compound & symmetry & system & functional & remark & result \\
\hline
Ga2BiSb & P-4m2 & 4 + 4 superlattice & DFT (r2SCAN) & - & volume 30.4 Å^3/atom \\
orthorhombic ordered Zr$_{0.5}$Ti$_{0.5}$NiPd & Cmm2 & 2:2 superlattice & MACE-MPA-0 (machine-learned potential) & - & ΔE$_{f}$ -0.49 eV per atom \\
orthorhombic ordered YSi$_{1.5}$Ge$_{1.5}$ & Amm2 & 1:1 superlattice & DFT (PBEsol) & - & volume 19.2 Å^3/atom \\
orthorhombic ordered SrSe$_{0.25}$S$_{0.25}$Te$_{0.5}$ & Pmm2 & - & DFT-LDA & doubtful: it includes the strain energy of another functional's geometry & ΔE$_{f}$ -2.07 eV per atom \\